CrMoP₂ in P-6m2, #187, ordered, space group P-6m2, 19% unlike pairs by PET-OMat-S (machine-learned potential) → energy measured from that of the P-6m2 ordering with an unlike-pair fraction of 12% -2.786 meV atom⁻¹